Relaxed structures from a DFT study of Ti(CH2) adsorbed on Si/Ti-terminated C54-TiSi2(131) (axes a < b < c)

They can include metastable forms and reference structures, such as a clean host or a free molecule. Learned potentials proposed many of the starting structures, and made any amorphous part.

A slab (CH2Si48Ti25), relaxed in rev-vdW-DF2 with the first 36 atoms held:
76
Lattice="11.2998 0 0 -0.3276 9.7828 0 0 0 22.5" pbc="T T F"
Ti 2.534 0.134 6.02
Si -0.004 1.211 6
Si 8.731 2.317 6.04
Ti 6.192 3.394 6.02
Si 3.653 4.472 6
Si 1.088 5.578 6.04
Ti 9.849 6.655 6.02
Si 7.311 7.733 6
Si 4.746 8.839 6.04
Si 6.667 0.95 6.576
Si 4.103 2.057 6.615
Ti 1.564 3.134 6.596
Si 10.325 4.211 6.576
Si 7.76 5.317 6.615
Ti 5.221 6.395 6.596
Si 2.682 7.472 6.576
Si 0.117 8.578 6.615
Ti 8.879 9.656 6.596
Si 4.083 0.167 8.302
Si 1.518 1.274 8.342
Ti 10.279 2.351 8.322
Si 7.74 3.428 8.302
Si 5.175 4.535 8.342
Ti 2.636 5.612 8.322
Si 0.098 6.689 8.302
Si 8.832 7.796 8.342
Ti 6.294 8.873 8.322
Si 8.189 1.013 8.918
Ti 5.651 2.09 8.898
Si 3.112 3.168 8.878
Si 0.547 4.274 8.918
Ti 9.308 5.351 8.898
Si 6.769 6.428 8.878
Si 4.204 7.535 8.918
Ti 1.666 8.612 8.898
Si 10.427 9.69 8.878
Si 0.482 2.393 10.546
Ti 3.09 1.278 10.586
Si 4.161 5.648 10.612
Si 7.837 8.916 10.634
Si 5.615 0.239 10.678
Si 9.243 3.53 10.691
Ti 6.683 4.593 10.703
Si 1.6 6.802 10.7
Ti 10.361 7.859 10.708
Si 7.224 2.143 11.182
Ti 2.072 4.336 11.195
Si 10.875 5.417 11.192
Ti 5.748 7.542 11.207
Si 3.255 8.647 11.215
Ti 9.737 1.049 11.276
Si 4.569 3.263 11.311
Si 8.267 6.519 11.277
Si 0.65 9.778 11.312
Si 1.979 2.286 12.579
Ti 7.13 0.26 12.896
Si 4.701 1.243 12.853
Ti 10.797 3.513 12.87
Si 8.313 4.562 12.947
Ti 3.143 6.77 12.893
Si 5.582 5.719 13.011
Si 0.706 7.803 13.001
Si 9.328 8.979 13.038
Ti 6.186 3.248 13.444
Si 8.657 2.169 13.494
Ti 9.862 6.514 13.464
Si 7.265 7.547 13.48
Si 4.798 8.562 13.55
Ti 2.576 0.044 13.617
Si 11.214 1.087 13.63
Si 3.53 4.223 13.586
Si 1.091 5.31 13.569
Ti 1.679 2.513 14.898
C 2.612 0.877 15.565
H 1.99 9.612 15.832
H 3.463 1.191 16.202

A slab (CH2Si48Ti25), relaxed in rev-vdW-DF2 with the first 36 atoms held:
76
Lattice="11.2998 0 0 -0.3276 9.7828 0 0 0 22.5" pbc="T T F"
Ti 2.534 0.134 6.02
Si -0.004 1.211 6
Si 8.731 2.317 6.04
Ti 6.192 3.394 6.02
Si 3.653 4.472 6
Si 1.088 5.578 6.04
Ti 9.849 6.655 6.02
Si 7.311 7.733 6
Si 4.746 8.839 6.04
Si 6.667 0.95 6.576
Si 4.103 2.057 6.615
Ti 1.564 3.134 6.596
Si 10.325 4.211 6.576
Si 7.76 5.317 6.615
Ti 5.221 6.395 6.596
Si 2.682 7.472 6.576
Si 0.117 8.578 6.615
Ti 8.879 9.656 6.596
Si 4.083 0.167 8.302
Si 1.518 1.274 8.342
Ti 10.279 2.351 8.322
Si 7.74 3.428 8.302
Si 5.175 4.535 8.342
Ti 2.636 5.612 8.322
Si 0.098 6.689 8.302
Si 8.832 7.796 8.342
Ti 6.294 8.873 8.322
Si 8.189 1.013 8.918
Ti 5.651 2.09 8.898
Si 3.112 3.168 8.878
Si 0.547 4.274 8.918
Ti 9.308 5.351 8.898
Si 6.769 6.428 8.878
Si 4.204 7.535 8.918
Ti 1.666 8.612 8.898
Si 10.427 9.69 8.878
Si 0.495 2.379 10.632
Si 4.166 5.676 10.62
Ti 10.389 7.809 10.631
Si 7.836 8.931 10.615
Si 5.586 0.262 10.691
Ti 3.036 1.325 10.673
Si 9.232 3.514 10.682
Ti 6.682 4.605 10.694
Si 1.615 6.764 10.674
Si 8.312 6.493 11.147
Si 7.188 2.15 11.184
Si 4.584 3.277 11.229
Ti 2.081 4.299 11.195
Si 10.887 5.356 11.183
Si 3.236 8.656 11.156
Si 0.925 0.007 11.309
Ti 9.706 1.077 11.326
Ti 5.764 7.588 11.306
Si 9.387 8.78 12.759
Si 4.633 1.353 12.912
Ti 10.749 3.493 12.919
Ti 3.121 6.781 12.89
Si 0.708 7.779 12.877
Ti 7.136 0.247 12.977
Si 1.98 2.492 12.963
Si 8.239 4.688 12.959
Si 5.615 5.75 12.999
Ti 6.112 3.32 13.425
Ti 9.917 6.464 13.431
Si 4.583 8.732 13.401
Ti 2.218 9.774 13.423
Si 8.477 2.378 13.497
Si 3.583 4.314 13.48
Si 1.111 5.306 13.523
Si 0.197 1.063 13.642
Si 7.392 7.449 13.592
Ti 9.292 0.449 14.639
C 7.208 8.804 14.958
H 8.105 8.592 15.62
H 6.348 8.774 15.642

A slab (CH2Si48Ti25, net moment 0.7 μB), relaxed in rev-vdW-DF2 with the first 36 atoms held:
76
Lattice="11.2998 0 0 -0.3276 9.7828 0 0 0 22.5" pbc="T T F"
Ti 2.534 0.134 6.02
Si -0.004 1.211 6
Si 8.731 2.317 6.04
Ti 6.192 3.394 6.02
Si 3.653 4.472 6
Si 1.088 5.578 6.04
Ti 9.849 6.655 6.02
Si 7.311 7.733 6
Si 4.746 8.839 6.04
Si 6.667 0.95 6.576
Si 4.103 2.057 6.615
Ti 1.564 3.134 6.596
Si 10.325 4.211 6.576
Si 7.76 5.317 6.615
Ti 5.221 6.395 6.596
Si 2.682 7.472 6.576
Si 0.117 8.578 6.615
Ti 8.879 9.656 6.596
Si 4.083 0.167 8.302
Si 1.518 1.274 8.342
Ti 10.279 2.351 8.322
Si 7.74 3.428 8.302
Si 5.175 4.535 8.342
Ti 2.636 5.612 8.322
Si 0.098 6.689 8.302
Si 8.832 7.796 8.342
Ti 6.294 8.873 8.322
Si 8.189 1.013 8.918
Ti 5.651 2.09 8.898
Si 3.112 3.168 8.878
Si 0.547 4.274 8.918
Ti 9.308 5.351 8.898
Si 6.769 6.428 8.878
Si 4.204 7.535 8.918
Ti 1.666 8.612 8.898
Si 10.427 9.69 8.878
Si 0.512 2.402 10.626
Si 4.172 5.644 10.642
Si 1.655 6.728 10.604
Ti 10.348 7.833 10.612
Si 7.835 8.922 10.624
Si 5.594 0.257 10.691
Ti 3.058 1.318 10.655
Si 9.24 3.516 10.698
Ti 6.702 4.588 10.673
Si 7.215 2.145 11.197
Si 10.867 5.396 11.186
Ti 5.743 7.572 11.216
Si 3.235 8.653 11.166
Si 0.935 0.032 11.267
Ti 9.734 1.046 11.314
Si 4.607 3.25 11.277
Ti 2.069 4.306 11.3
Si 8.259 6.526 11.281
Si 0.644 7.781 12.585
Ti 7.138 0.268 12.904
Si 4.659 1.261 12.93
Ti 10.792 3.543 12.9
Ti 3.117 6.802 12.925
Si 2.009 2.423 12.983
Si 8.322 4.568 12.955
Si 5.655 5.742 12.977
Si 9.303 8.923 12.968
Si 8.647 2.192 13.529
Ti 6.182 3.261 13.458
Si 3.686 4.281 13.458
Ti 9.9 6.536 13.454
Si 7.263 7.576 13.504
Si 4.737 8.649 13.53
Ti 2.171 9.664 13.45
Si 0.023 1.122 13.631
Si 1.079 5.397 13.669
Ti 0.903 7.642 14.922
C 0.873 0.089 15.035
H -0.296 9.341 15.551
H 1.324 0.775 15.78

A slab (CH2Si48Ti25, net moment 0.8 μB), relaxed in rev-vdW-DF2 with the first 36 atoms held:
76
Lattice="11.2998 0 0 -0.3276 9.7828 0 0 0 22.5" pbc="T T F"
Ti 2.534 0.134 6.02
Si -0.004 1.211 6
Si 8.731 2.317 6.04
Ti 6.192 3.394 6.02
Si 3.653 4.472 6
Si 1.088 5.578 6.04
Ti 9.849 6.655 6.02
Si 7.311 7.733 6
Si 4.746 8.839 6.04
Si 6.667 0.95 6.576
Si 4.103 2.057 6.615
Ti 1.564 3.134 6.596
Si 10.325 4.211 6.576
Si 7.76 5.317 6.615
Ti 5.221 6.395 6.596
Si 2.682 7.472 6.576
Si 0.117 8.578 6.615
Ti 8.879 9.656 6.596
Si 4.083 0.167 8.302
Si 1.518 1.274 8.342
Ti 10.279 2.351 8.322
Si 7.74 3.428 8.302
Si 5.175 4.535 8.342
Ti 2.636 5.612 8.322
Si 0.098 6.689 8.302
Si 8.832 7.796 8.342
Ti 6.294 8.873 8.322
Si 8.189 1.013 8.918
Ti 5.651 2.09 8.898
Si 3.112 3.168 8.878
Si 0.547 4.274 8.918
Ti 9.308 5.351 8.898
Si 6.769 6.428 8.878
Si 4.204 7.535 8.918
Ti 1.666 8.612 8.898
Si 10.427 9.69 8.878
Si 5.623 0.232 10.636
Si 0.503 2.396 10.619
Si 4.173 5.648 10.625
Si 7.834 8.896 10.61
Ti 3.047 1.337 10.685
Si 9.248 3.515 10.682
Ti 6.707 4.585 10.67
Si 1.609 6.787 10.689
Ti 10.358 7.848 10.68
Ti 9.726 1.035 11.196
Si 7.223 2.133 11.192
Ti 2.084 4.306 11.224
Si 10.88 5.401 11.175
Ti 5.74 7.558 11.227
Si 3.246 8.684 11.193
Si 0.948 0.006 11.272
Si 4.623 3.252 11.29
Si 8.259 6.518 11.284
Ti 7.138 0.245 12.87
Si 4.698 1.254 12.885
Ti 10.772 3.531 12.896
Si 8.325 4.525 12.879
Ti 3.143 6.825 12.891
Si 0.68 7.826 12.939
Si 1.957 2.478 13.011
Si 5.644 5.713 12.997
Si 9.281 8.986 12.964
Ti 9.848 6.519 13.449
Ti 2.55 0.044 13.464
Si 11.242 1.043 13.476
Si 8.752 2.06 13.499
Si 3.568 4.405 13.544
Si 1.038 5.409 13.483
Si 7.278 7.557 13.5
Ti 6.183 3.213 13.615
Si 4.764 8.639 13.569
Ti 3.86 2.395 15.012
C 5.665 2.76 15.66
H 6.669 2.519 16.039
H 5.104 3.404 16.4

A slab (CH2Si48Ti25), relaxed in rev-vdW-DF2 with the first 36 atoms held:
76
Lattice="11.2998 0 0 -0.3276 9.7828 0 0 0 22.5" pbc="T T F"
Ti 2.534 0.134 6.02
Si -0.004 1.211 6
Si 8.731 2.317 6.04
Ti 6.192 3.394 6.02
Si 3.653 4.472 6
Si 1.088 5.578 6.04
Ti 9.849 6.655 6.02
Si 7.311 7.733 6
Si 4.746 8.839 6.04
Si 6.667 0.95 6.576
Si 4.103 2.057 6.615
Ti 1.564 3.134 6.596
Si 10.325 4.211 6.576
Si 7.76 5.317 6.615
Ti 5.221 6.395 6.596
Si 2.682 7.472 6.576
Si 0.117 8.578 6.615
Ti 8.879 9.656 6.596
Si 4.083 0.167 8.302
Si 1.518 1.274 8.342
Ti 10.279 2.351 8.322
Si 7.74 3.428 8.302
Si 5.175 4.535 8.342
Ti 2.636 5.612 8.322
Si 0.098 6.689 8.302
Si 8.832 7.796 8.342
Ti 6.294 8.873 8.322
Si 8.189 1.013 8.918
Ti 5.651 2.09 8.898
Si 3.112 3.168 8.878
Si 0.547 4.274 8.918
Ti 9.308 5.351 8.898
Si 6.769 6.428 8.878
Si 4.204 7.535 8.918
Ti 1.666 8.612 8.898
Si 10.427 9.69 8.878
Si 0.496 2.376 10.613
Si 4.181 5.669 10.643
Ti 10.398 7.782 10.576
Si 7.817 8.916 10.567
Si 5.575 0.277 10.701
Ti 3.032 1.335 10.674
Si 9.239 3.519 10.69
Ti 6.696 4.605 10.705
Si 1.64 6.756 10.664
Si 7.198 2.166 11.198
Si 4.601 3.263 11.248
Ti 2.085 4.29 11.196
Si 10.888 5.36 11.184
Si 3.238 8.675 11.2
Ti 9.695 1.059 11.311
Si 8.285 6.519 11.276
Ti 5.755 7.59 11.306
Si 0.604 9.756 11.295
Si 9.341 8.721 12.636
Si 0.709 7.711 12.794
Ti 7.137 0.253 12.873
Ti 10.767 3.525 12.906
Ti 3.148 6.797 12.906
Si 4.617 1.311 12.961
Si 2.018 2.526 13.003
Si 8.302 4.585 12.973
Si 5.715 5.777 13.052
Si 0.116 1.085 13.377
Ti 6.144 3.292 13.449
Si 3.632 4.337 13.465
Ti 9.916 6.462 13.469
Si 4.642 8.722 13.509
Ti 2.133 9.779 13.507
Si 8.544 2.242 13.617
Si 1.145 5.298 13.559
Si 7.425 7.657 13.775
Ti 9.404 0.134 14.66
C 0.385 0.216 15.015
H 0.162 8.92 15.198
H 0.657 0.861 15.866
